DFT results

Compound, Space group, Case, Method, Remark, Surface formation energy [J/m²], observed
periclase (magnesium monoxide), -, "(001) surface, 8.4 Å thick film", WC, doubtful: it includes the strain energy of another functional's geometry, 1.0, "surface energy 1.2 J/m² ((001) face, extrapolated to 0 K)"
ordered AlAs₀.₇₅Sb₀.₂₅, "Cm, No. 8", "(010) surface, 10.4 Å thick film", PET-OMAD-S+D3(BJ) (machine-learned potential), -, 1.0, -
strontianite (strontium carbonate), "Pnma, No. 62", "(001) surface, 4.3 Å thick film", PBE, -, 0.5, -
ordered Sc₀.₆In₀.₄N, "Immm, No. 71", "(010) surface, 9.1 Å thick film", PBE, doubtful: it includes the strain energy of another functional's geometry, 0.8, -
WMo₆, "C2/m, No. 12", "(110) surface, 8.6 Å thick film", PET-OMAD-S (machine-learned potential), -, 3.2, -
hexagonal close-packed elemental sodium, -, "(0001) surface, 12.4 Å thick film", RPBE, doubtful: it includes the strain energy of another functional's geometry, 0.2, "Na (bcc, Im-3m): mean surface energy 0.273 J/m² (polycrystal, ultrasonic measurement)"
Th3Ge2, P4/mbm, "(101) surface, 5.5 Å film", PBEsol, -, 1.6, -
gallium(III) antimonide, "I-4m2, No. 119", "(100) surface, 16.6 Å thick film", r2SCAN, doubtful: it includes the strain energy of another functional's geometry, 0.4, -
CoRu, "R-3m, No. 166", "(11-20) surface, 7.7 Å thick film", r2SCAN, doubtful: it includes the strain energy of another functional's geometry, 2.5, -
Sn2GeSTe2, P3m1, "(11-20) surface, 8.4 Å film", PBE, doubtful: it includes the strain energy of another functional's geometry, 0.2, -
baddeleyite-type hafnium dioxide, -, "(001) surface, 10.3 Å thick film", r2SCAN, doubtful: it includes the strain energy of another functional's geometry, 1.7, -
KSbS2, C2/c, "(001) surface, 5.9 Å film", PET-MAD-S 1.6 (machine-learned potential), -, 0.2, -
tetragonal double perovskite Sr₂GaSbO₆, -, "(100) surface, 5.5 Å thick film", WC, doubtful: it includes the strain energy of another functional's geometry, 1.1, -
silicon(IV) oxide, "I-4, No. 82", "(110) surface, 12.5 Å thick film", PBEsol, doubtful: it includes the strain energy of another functional's geometry, 1.7, SiO2 (phase not stated): mean surface energy 0.307 J/m² (silica)
CuSi2P3, P3m1, "(11-20) surface, 5.6 Å film", PET-OMat-S (machine-learned potential), -, 0.5, -
PtPdSi, "C2/m, No. 12", "(010) surface, 7.9 Å thick film", MACE-MPA-0 (machine-learned potential), doubtful, 1.3, -
Co6Pd, C2/m, "(100) surface, 11.7 Å film", MEAM (force field), -, 2.3, -
TlBiSeTe, "R3m, No. 160", "(11-20) surface, 4.4 Å thick film", PET-OMat-S (machine-learned potential), -, 0.2, -
AgCuAu₂Sn₂, "Immm, No. 71", "(100) surface, 4.0 Å thick film", PBE, -, 0.6, -
Cd3SSe2, Immm, "(001) surface, 17.7 Å film", LDA, doubtful: it includes the strain energy of another functional's geometry, 0.6, -
ordered Ta₀.₅Nb₀.₅C, "P-6m2, No. 187", "(11-20) surface, 5.5 Å thick film", PBEsol, -, 2.3, -
CoNiSi2, P21, "(001) surface, 8.9 Å film", optB86b-vdW, doubtful: it includes the strain energy of another functional's geometry, 1.6, -
lanthanum lutetium oxide, "P3m1, No. 156", "(11-20) surface, 7.5 Å thick film", PBE+D3, -, 1.3, -
B2 AlNi, Pm-3m, "(110) surface, 4.1 Å film", PBE, -, 1.6, -